Calculated properties

hexagonal NbSeTe (space group P63mc), ultrathin sheet, 1-layer slab; PBE+D3(BJ); density of states within about 0.2 eV of the Fermi level 1.035 states/eV per atom
(110) cubic CrRu2Si surface (space group Fm-3m), 8.3 Å thin film; DFT-PBE (remark: not the ground state); density of states within about 0.2 eV of the Fermi level 0.890 states/eV per atom; spin polarisation near the Fermi level 51.99 %; largest spin moment on one atom 2.196 μB
(010) monoclinic W2MoGe3Si3 surface (space group Cm), 4.6 Å thin film; DFT-PBEsol; density of states within about 0.2 eV of the Fermi level 0.593 states/eV per atom
(0001) hexagonal vanadium disilicide surface, 10.5 Å thin film; DFT (LDA); density of states within about 0.2 eV of the Fermi level 0.851 states/eV per atom; spin polarisation near the Fermi level -1.84 %; largest spin moment on one atom 0.408 μB
(11-20) hcp aluminum surface, 10.0 Å thin film; DFT-PBE; density of states within about 0.2 eV of the Fermi level 0.456 states/eV per atom
monoclinic HfNbAl6 (space group C2/m); DFT-r2SCAN; density of states within about 0.2 eV of the Fermi level 0.255 states/eV per atom
(110) CsCl-type ruthenium monosilicide surface (space group Pm-3m), 6.2 Å thin film; PW91; density of states within about 0.2 eV of the Fermi level 0.525 states/eV per atom
(010) orthorhombic Ga3AsBi2 surface (space group Imm2), 6.5 Å thin film; DFT-PBEsol (remark: doubtful); density of states within about 0.2 eV of the Fermi level 0.133 states/eV per atom